DFT results

Crystal	Space group	Case	Functional	Remark	Result
calcium molybdenum oxide (Ca$_{2}$MoO$_{4}$)	Pbca, orthorhombic	-	r²SCAN	-	calculated energy band gap 0.46 eV
thallium lead telluride (Tl$_{2}$Pb$_{2}$Te$_{3}$)	C2/c, monoclinic	(021)-oriented surface	r²SCAN+rVV10	-	E$_{surf}$ 0.32 J/m^2
HfTiP	Pnma	-	r²SCAN	-	theoretical density 8.87 g cm⁻³; energy relative to competing phases -83 meV per atom; cohesive energy 6.02 eV per atom; N(E$_{F}$) 0.72 per eV per atom
potassium tantalum oxide (KTaO$_{3}$)	Pm-3m, cubic	-	derived from HSE06, and from the study of self-trapping (r²SCAN, with the carrier's self-interaction removed), with any spin-orbit correction	-	calculated band gap (including any spin-orbit correction) minus the self-trapped hole level depth 2.18 eV
copper tin antimonide (CuSn$_{2}$Sb$_{3}$)	Cc, monoclinic	element: Sn	r²SCAN+rVV10, calibrated	-	isomer shift δ(¹¹⁹Sn) 2.10 mm/s
mercury cadmium beryllium telluride (Hg$_{16}$CdBe$_{15}$Te$_{32}$)	I-4, tetragonal	-	HSEsol	-	mean atomic volume 27.5 Å^3/atom
ordered Cs$_{0.5}$Li$_{0.5}$Cl	P4/nmm, tetragonal	-	r²SCAN	-	theoretical density 3.07 g cm⁻³; energy relative to competing phases 7 meV per atom; cohesive energy 3.38 eV per atom
intermetallic Nd$_{5}$Pd$_{2}$Bi(103)	I4/mcm, tetragonal	-	r²SCAN	-	E$_{surf}$ 0.91 J/m^2
lithium copper fluoride (Li$_{3}$CuF$_{6}$)	R-3, rhombohedral	-	r²SCAN+U+rVV10	-	mean atomic volume 9.8 Å^3/atom
aluminum tantalum oxide (AlTa$_{2}$O$_{6}$)	P4$_{2}$/mnm, tetragonal	point defect Na$_\text{i}$	r²SCAN	with one Al atom pushed out of its site, with the framework broken	Na binding energy (one added atom) -1.75 eV
BiF$_{48}$N$_{8}$O$_{16}$Sb$_{7}$	Immm, orthorhombic	-	optB86b-vdW	-	theoretical density 3.51 g cm⁻³; energy relative to competing phases 0 meV per atom
Ho2O2Se	P-3m1	-	r²SCAN	4f levels left out	calculated energy band gap 2.53 eV